Computed values

non-crystalline SiO₂, one Kr atom, at one supercell's bottleneck, ringed by 8 Si and 8 O atoms and centred 2.05 Å from the nearest atom of the empty host, with a closest Kr–O contact of 2.69 Å by rev-vdW-DF2 on r2SCAN+rVV10 geometries (remark: not checked against measurements; a learned potential made the glass) => permeation barrier (highest point on the lowest-barrier path through the glass, relative to the free gas) 1.73 eV, diffusion activation energy ED (maximum along the most favourable pathway through the glass, measured from the most stable site) 2.00 eV